First-principles data

formula; space group; system; method; remark; DOS near E_F (about ±0.2 eV) [states/eV per atom]
La2Ni; C2/m; (110) surface, 10.5 Å film; GGA-PBEsol; -; 1.301
AuAg₄ (110) surface; I4/mmm, tetragonal; t_film = 8.1 Å; GGA-PBEsol; doubtful; 0.312